Calculated properties

According to DFT-r2SCAN, a stack of monoclinic HfO2(010) between TiN(001) electrodes with 3.7 more O per nm² (remark: one small model of the interface) has a number of Bader electrons gained by the electrode per interface area of -4.36 per nm².